r2SCAN+rVV10 run on Sb3SBr7 (space group Cm, monoclinic) finished: energy above hull = 34 meV/atom, cohesive energy = 2.57 eV/atom, density = 4.42 g/cm³, formation energy with spin-orbit coupling = -0.580 eV/atom
DFT (r2SCAN) run on Li2WO3(TeO3) (space group P21/c) finished: mean Bader charge (Li) = 0.91 e, mean Bader charge (W) = 3.04 e, mean Bader charge (Te) = 2.41 e, mean Bader charge (O) = -1.21 e